First-principles data

* InBi2Te4 (R3m), R3m order with 30% unlike pairs: rev-vdW-DF2 N(E) within ~0.4 eV of E_F 0.344 states/eV per atom, relative energy taking the R-3m atomic ordering with 40% unlike-species pairs as zero 13.46 meV/atom
* LaCoAl4 (Cmcm, orthorhombic): WC N(E) within ~0.4 eV of E_F 0.450 states/eV per atom